First-principles data

compound & symmetry & case & theory & remark & result \\
\hline
aqueous oxidation of the Si-H bond of Si(GeH$_{3}$)$_{3}$-H (a SiGe cluster model) by peracetic acid with HF & - & one-step oxidation mechanism, with 3 additional explicit waters, etchant as a preformed complex at 1 M & r²SCAN-D4/SMD//B3LYP-D4 & this method missed its lab check; another saddle is lower in this method & Gibbs energy of activation at 25 °C taken as the largest increase from the reactants or any preceding minimum 87.0 kJ mol⁻¹; common logarithm of the transition-state theory (TST) rate per bond per second with 1 molar pre-associated etchant at 25 °C -2.5 \\
cubic ordered Ga$_{0.75}$Al$_{0.25}$P & P-43m & point defect Sr$_{\mathrm{Al}}$, ordered alloy & hybrid DFT (HSE06) & not checked against measurements & acceptor level (0/−1) above E$_{v}$ 0.66 eV; acceptor level (0/−1) below E$_{c}$ 1.62 eV \\
monoclinic zirconium(IV) oxide & P2$_{1}$/c & Ca$_{\mathrm{Zr}}$–N$_{\mathrm{O}}$ center, minimum-energy configuration at every charge state & DD-r²SCAN & the supercell may bias an open shell's anisotropy; not checked against measurements & lowest eigenvalue of the elastic dipole tensor in charge state +2, with the Fermi level at the VBM (positive for lattice expansion) 7.2 eV; intermediate principal double-force moment of the defect (elastic dipole, positive = expansive), charge +2, Fermi level at the top of the valence band 16.6 eV; elastic dipole tensor, max. principal value (q = +2, E$_{F}$ at VBM, > 0 for expansion) 21.8 eV \\
zero-bias junction of FE Hf$_{0.5}$Zr$_{0.5}$O$_{2}$(001) (Pca2_1) with Ta-terminated TaC(111) on both sides & - & cation-ordered monodomain film of 8 cation layers, rocksalt TaC electrodes strained to the film lattice, sharp interfaces, P relative to cubic fluorite & r²SCAN+rVV10 & not checked against measurements & out-of-plane internal field E$_{int}$ in the film (positive if parallel to the polarization) 4.3 MV/cm \\
the aqueous cleavage of the Sc-O bond of Sc(OH)2(H2O)-OSi(OH)3 (a cluster model of a silicate of Sc) by HF with H3O⁺ & - & 3 further explicit waters, etchant at 1 mol/L, its parts already together, a path on which the metal first binds the new group & r²SCAN-D4/SMD//B3LYP-D4 & this method missed its lab check; includes the metal's uptake of water; the metal may hold too few waters; forms with a further bridge, which can be much lower, were left out & Gibbs energy ΔG of the post-reactive complex relative to the reactants at infinite separation (25 °C) -118.7 kJ mol⁻¹ \\
amorphous oxide of In and Zn in the atomic ratio 5:1 & - & In atom (bonded to 6 O; 3.26 Å from the defect) at an O vacancy with one H 2.8 Å away (charge -1; as H on metal; the missing O was bonded to 3 In; the metals nearest to the vacant site are In at 1.5 Å, In at 1.9 Å, In at 2.3 Å, In at 2.8 Å and In at 3.4 Å) & HSE06 on r²SCAN geometries & such values missed their lab check, which had only other elements; a learned potential made the glass; metals trap two of the electrons, and in HSE06 such forms are almost never as stable as charge +1 & indium-115 quadrupolar coupling C_Q 220 MHz \\
near-interface V_Si in the Si(001)/SiO$_{2}$ system, interface model 3 & - & site coordinated to 4 Si in the Si layer, 4.9 Å from interface 1, Fermi level at the top of the Si valence band, with respect to elemental Si & hybrid DFT (HSE06) & one site in one model; not checked against measurements & ΔE$_{f}$, charge state +2 3.83 eV; ΔE$_{f}$, charge state +1 3.59 eV; ΔE$_{f}$, charge state -2 5.19 eV \\
cubic zinc monoselenide & F-43m & stretched along [110], otherwise unconstrained & HSE06 on r²SCAN geometries & the same calculation in r2SCAN missed its lab check & theoretical tensile strength (estimated at the strain of the r2SCAN stress peak) 9.99 GPa \\
hydroxylated bixbyite In$_{2}$O$_{3}$(111) surface with a bridging OH density of 3.4 nm⁻² & - & reaction O-H* + InMe2(dmp) → O-InMe(dmp)* + CH4 (first ligand exchange; dmp = 3-dimethylaminopropyl), A = 1.78 nm² per surface cell & RPBE//r²SCAN+rVV10 & r2SCAN+rVV10 missed its lab check on barriers; a higher saddle may lie on the way & E$_{a}$ from the adsorbed state 0.64 eV; E$_{TS}$ − E(separated reactants) 0.84 eV; ΔE‡_rev (adsorbed products) 1.24 eV; max(E$_{j}$ − E$_{i}$) over all states i and later states j of the reaction path, including the desorbed state 0.84 eV \\
amorphous SiO$_{2}$ with 4.1 OH groups per square nanometer & - & reaction O-H* + O-TiI3* → (O)2TiI2* + HI (later ligand exchange; following O-H* + TiI4 → O-TiI3* + HI; the grafted Ti is bonded to one O and one OH of the surface), A = 1.45 nm² per surface cell & r²SCAN+rVV10 & one patch of a glass that a learned potential made & ΔE$_{ZPE}$ of activation -0.05 eV; change in the reaction energy on including ZPE, with the products fully separated -0.15 eV \\
monoclinic P21/c ZrO$_{2}$ co-doped with La (3.12%) and V (3.12%) on the cation sublattice & - & no applied stress, one SQS realization with cell contents Zr$_{30}$LaVO$_{64}$ & DFT (LDA) & not checked against measurements & shortest axis of the pseudocubic unit cell 5.090 Å; intermediate pseudocubic lattice parameter 5.192 Å; length of the longest pseudocubic cell edge 5.230 Å \\
tetragonal niobium trialuminide & I4/mmm & point defect Zr$_{\mathrm{Nb}}$, rich limits from the elemental reference phases or the onset of spontaneous vacancy formation, neglecting secondary compound phases & optB86b-vdW on r²SCAN geometries & not checked against measurements & solution energy of Zr under Nb-rich conditions, relative to bulk Zr -0.04 eV; solution energy of Zr under Al-rich conditions, relative to bulk Zr -1.72 eV \\